DFT results

HfTi5In6 (Immm), (001) surface, 12.6 Å film by HSE06 (remark: doubtful: it includes the strain energy of another functional's geometry) → surface energy per unit area 1.47 J/m2
SrRhAs (P6₃/mmc), (112̄0)-oriented surface, 6.2 Å thick by LDA (remark: doubtful: it includes the strain energy of another functional's geometry) → surface energy per unit area 1.29 J/m2
calcium metagermanate perovskite (Pnma), (100)-oriented surface, 8.0 Å thick by rigid-ion Morse (force field) → surface energy per unit area 1.87 J/m2
Pt₅Ni₇ (C2/m), (001)-oriented surface, 16.4 Å thick by PBEsol → surface energy per unit area 2.53 J/m2